Calculations on aqueous [CrO3Cl2]²⁻ (trigonal bipyramidal, singlet) with ωB97M-V/SMD//B3LYP-D4 with no outer waters yield a lowest Cr–Cl Wiberg bond index of 0.37, a largest Cr–Cl Wiberg bond order of 0.38 and a Wiberg bond index (WBI) of the Cr–oxo bond of 1.57.